Simulation summary

Formula; Symmetry; System; Method; Result
Ba₃Ga₂N₄; Pnna, No. 52; (1 1 1) surface, outermost layer Ga, subsurface Ba; r2SCAN; shift of the outer Ga atoms toward the vacuum, relative to the slab midplane -0.45 Å
KBi₂CuS₄; Cmc2₁, No. 36; (1 1 0) surface, outermost layer S, subsurface Bi; r2SCAN; shift of the outer S atoms toward the vacuum, relative to the slab midplane 0.01 Å
Cu₃Nb₂O₈; P-1, No. 2; (0 0 1) surface, outermost layer a half-occupied layer of Cu, subsurface O; r2SCAN; shift of the outer Cu atoms toward the vacuum, relative to the slab midplane -1.05 Å
SrNi2Ge; P63/mmc; (0001) surface, ending in half a plane of Sr over Ni; r2SCAN; shift of the outer Sr atoms toward the vacuum, relative to the slab midplane -0.27 Å
TaCo₃; R-3m, No. 166; (0001) surface, outermost layer Ta, subsurface 3 Co; r2SCAN; shift of the outer Ta atoms toward the vacuum, relative to the slab midplane -0.13 Å
Ce₃CI₅; P-1, No. 2; (0 1 0) surface, outermost layer I, subsurface I and CeI; r2SCAN; shift of the outer I atoms toward the vacuum, relative to the slab midplane 0.01 Å
trigonal lithium hexafluorozirconate; -; (10-10) surface, outermost layer LiF₂, subsurface ZrF₂; r2SCAN; "shift of the outer F atoms toward the vacuum, relative to the slab midplane 0.01 Å; shift of the outer Li atoms toward the vacuum, relative to the slab midplane -0.16 Å"
C₂H₆N₄O₄PRb; Fdd2, No. 43; (1 1 0) surface, outermost layer H, subsurface O (out of O₂H₂), N, C (out of CH), H, H (out of CH), H, ON, OH₂ (out of O₂H₂), 2 N and O; r²SCAN+rVV10; shift of the outer H atoms toward the vacuum, relative to the slab midplane 0.08 Å